r²SCAN+rVV10 run on Fd-3m C(110) on F-43m BeSe(110) finished: shortest distance across the interface = 1.76 Å
DFT-HSE06 run on As-for-Ge/Si substitution at the CoSi2(001)/Si0.5Ge0.5(001) heterointerface, sheet concentration of 1.62×10¹⁴ atoms/cm² (remark: a nearly equal site gives another shift; the contact is strongly strained; an idealized interface; the same calculation in r2SCAN failed its lab check) finished: impurity segregation energy (interface minus bulk Si0.5Ge0.5) = -0.85 eV, impurity segregation energy (interface minus bulk CoSi2) = -0.54 eV, dopant energy in bulk CoSi2 relative to bulk Si0.5Ge0.5 = -0.31 eV